DFT results

| formula | symmetry | functional | result | experiment |
|---|---|---|---|---|
| Nb3VS6 | P6322 | r2SCAN | theoretical density 4.87 g/cm³; E_hull (compound itself excluded from the hull) -49 meV/atom; cohesive energy per atom 5.58 eV per atom; DOS at the Fermi level 0.04 per eV per atom | - |
| La2WN3 | C2/c | r2SCAN | theoretical density 8.73 g/cm³; E_hull (compound itself excluded from the hull) 64 meV/atom; cohesive energy per atom 6.32 eV per atom; DOS at the Fermi level 0.40 per eV per atom | - |
| Th5C | R-3m | r2SCAN | theoretical density 11.54 g/cm³; E_hull (compound itself excluded from the hull) 25 meV/atom; cohesive energy per atom 6.35 eV per atom; DOS at the Fermi level 1.10 per eV per atom | - |
| La2MnO2Se2 | Cmc21 | r2SCAN | theoretical density 5.96 g/cm³; E_hull (compound itself excluded from the hull) 18 meV/atom; cohesive energy per atom 5.82 eV per atom | - |
| La₃Pd₄Ge₄ | Immm, #71 | r2SCAN | theoretical density 7.99 g/cm³; E_hull (compound itself excluded from the hull) -2 meV/atom; cohesive energy per atom 4.94 eV per atom; DOS at the Fermi level 0.64 per eV per atom | - |
| MnFeCo₆ | P4/mmm, #123 | r2SCAN | theoretical density 8.51 g/cm³; E_hull (compound itself excluded from the hull) 28 meV/atom; cohesive energy per atom 4.60 eV per atom; DOS at the Fermi level 0.89 per eV per atom | - |
| Pb2Sb2Te4S | P-3m1 | r2SCAN+rVV10 | theoretical density 7.00 g/cm³; E_hull (compound itself excluded from the hull) 12 meV/atom; cohesive energy per atom 3.08 eV per atom | - |
| Ta₄FeGa | P4/mmm, #123 | r2SCAN | theoretical density 14.30 g/cm³; E_hull (compound itself excluded from the hull) 160 meV/atom; cohesive energy per atom 6.58 eV per atom; DOS at the Fermi level 0.58 per eV per atom | - |
| SmCuIn₂ | Cmcm, #63 | r2SCAN | theoretical density 8.38 g/cm³; E_hull (compound itself excluded from the hull) 31 meV/atom; DOS at the Fermi level 0.41 per eV per atom | - |
| Na₂Mg₃Mo₄O₁₆ | P1, #1 | r2SCAN | theoretical density 3.53 g/cm³; E_hull (compound itself excluded from the hull) -1 meV/atom; cohesive energy per atom 5.44 eV per atom | - |
| orthorhombic SrSnO3 | Pnma | r2SCAN | theoretical density 6.37 g/cm³; E_hull (compound itself excluded from the hull) -39 meV/atom; cohesive energy per atom 5.20 eV per atom | density = 6.434 g/cm³ (perovskite, from unit-cell volume) |
| CdIn₂Se₄ (cadmium indium selenide) | I-42m, #121 | r2SCAN+rVV10 | theoretical density 5.49 g/cm³; E_hull (compound itself excluded from the hull) -24 meV/atom; cohesive energy per atom 3.19 eV per atom | CdIn2Se4 (tetragonal pseudocubic, P-42m): density = 5.54 g/cm³ |
| SmLuO₃ | Pnma, #62 | r2SCAN+rVV10 | theoretical density 8.92 g/cm³; E_hull (compound itself excluded from the hull) 18 meV/atom | - |
| TiMoN₂ | Pmmn, #59 | r2SCAN | theoretical density 7.39 g/cm³; E_hull (compound itself excluded from the hull) 51 meV/atom; cohesive energy per atom 6.17 eV per atom; DOS at the Fermi level 0.17 per eV per atom | - |
| LaCu₆Si₂ | P4/mmm, #123 | r2SCAN | theoretical density 7.28 g/cm³; E_hull (compound itself excluded from the hull) 47 meV/atom; cohesive energy per atom 4.37 eV per atom; DOS at the Fermi level 0.37 per eV per atom | - |
| Ca₂NiRh₄B₄ | Fmmm, #69 | r2SCAN | theoretical density 6.88 g/cm³; E_hull (compound itself excluded from the hull) 5 meV/atom; cohesive energy per atom 5.67 eV per atom; DOS at the Fermi level 0.10 per eV per atom | - |
| YZnSn | P6₃/mmc, #194 | rev-vdW-DF2 | theoretical density 6.60 g/cm³; E_hull (compound itself excluded from the hull) -46 meV/atom; DOS at the Fermi level 0.18 per eV per atom | - |
| TlSe-type InGaSe2 | I4/mcm | r2SCAN+rVV10 | theoretical density 5.62 g/cm³; E_hull (compound itself excluded from the hull) 86 meV/atom; cohesive energy per atom 3.35 eV per atom; DOS at the Fermi level 0.03 per eV per atom | - |
| Na₂SrCl₄ | Cmcm, #63 | r2SCAN | theoretical density 2.63 g/cm³; E_hull (compound itself excluded from the hull) 26 meV/atom; cohesive energy per atom 3.70 eV per atom | - |
| Sr₂Zn₇ | Cmcm, #63 | r2SCAN | theoretical density 5.96 g/cm³; E_hull (compound itself excluded from the hull) 98 meV/atom; cohesive energy per atom 1.70 eV per atom; DOS at the Fermi level 0.42 per eV per atom | - |
| AcFeO₃ | Pm-3m, #221 | r2SCAN+U | theoretical density 8.71 g/cm³; E_hull (compound itself excluded from the hull) 11 meV/atom | - |
| BaY₂O₄ (barium yttrium oxide) | Pnma, #62 | r2SCAN+rVV10 | theoretical density 5.83 g/cm³; E_hull (compound itself excluded from the hull) -38 meV/atom; cohesive energy per atom 6.82 eV per atom | - |
| SrV₄O₉ | P4/n, #85 | r2SCAN | theoretical density 3.89 g/cm³; E_hull (compound itself excluded from the hull) 30 meV/atom; cohesive energy per atom 6.07 eV per atom | - |
| Tc3P | I-42m | r2SCAN | theoretical density 9.95 g/cm³; E_hull (compound itself excluded from the hull) -25 meV/atom; cohesive energy per atom 5.92 eV per atom; DOS at the Fermi level 0.64 per eV per atom | - |
| Cu₃Ru₄O₁₂ | Im-3, #204 | r2SCAN | theoretical density 6.61 g/cm³; E_hull (compound itself excluded from the hull) -6 meV/atom; cohesive energy per atom 4.75 eV per atom; DOS at the Fermi level 0.25 per eV per atom | - |
| rock-salt scandium bismuthide | Fm-3m, #225 | r2SCAN | theoretical density 7.77 g/cm³; E_hull (compound itself excluded from the hull) 10 meV/atom; cohesive energy per atom 4.00 eV per atom; DOS at the Fermi level 0.15 per eV per atom | - |
| Zr₄InN₂ | Cmcm, #63 | r2SCAN | theoretical density 7.27 g/cm³; E_hull (compound itself excluded from the hull) 87 meV/atom; cohesive energy per atom 6.18 eV per atom; DOS at the Fermi level 0.37 per eV per atom | - |
| CaIn₂O₄ (calcium indate) | Fd-3m, #227 | r2SCAN | theoretical density 5.55 g/cm³; E_hull (compound itself excluded from the hull) 15 meV/atom; cohesive energy per atom 4.84 eV per atom | - |
| Sc7Ir2Te2 | Imm2 | PBEsol | theoretical density 6.75 g/cm³; E_hull (compound itself excluded from the hull) 9 meV/atom; DOS at the Fermi level 0.76 per eV per atom | - |
| K2PtSe2 | Immm | r2SCAN+rVV10 | theoretical density 5.43 g/cm³; E_hull (compound itself excluded from the hull) -98 meV/atom; cohesive energy per atom 3.74 eV per atom | - |
| V₂InC | P6₃/mmc, #194 | r2SCAN | theoretical density 7.17 g/cm³; cohesive energy per atom 5.28 eV per atom; DOS at the Fermi level 0.60 per eV per atom | - |
| TiPt2 | I4/mmm | r2SCAN | theoretical density 15.57 g/cm³; E_hull (compound itself excluded from the hull) 85 meV/atom; cohesive energy per atom 6.23 eV per atom; DOS at the Fermi level 0.63 per eV per atom | - |